tetragonal Ru1 Si1 Y1 (space group P4/nmm) was studied in DFT-r2SCAN, where its density ρ equals 6.29 g/cm3, its energy above the convex hull of competing phases equals -29 meV per atom, its cohesive energy equals 5.91 eV/atom and its total density of states (TDOS) at EF equals 0.58 per eV per atom.

Within DFT-HSE06, rhombohedral Cd20 Li3 Sb1 Se24 (space group R3) is found to have a theoretical VBM–CBM gap of 0.95 eV.

Within DFT-r2SCAN, W3Ni4Pt2 (space group Immm) is found to have a density ρ of 16.41 g/cm3, an energy above the convex hull of competing phases of 30 meV per atom, a cohesive energy of 6.13 eV/atom and a total density of states (TDOS) at EF of 0.58 per eV per atom.

Within the study of doping limits (r²SCAN, against HSE06's band edges), half-Heusler TiPtGe (space group F-43m) is found to have a p-type pinning energy relative to the VBM of -0.31 eV and a depth of the n-type pinning level below the bottom of the conduction band of 0.02 eV.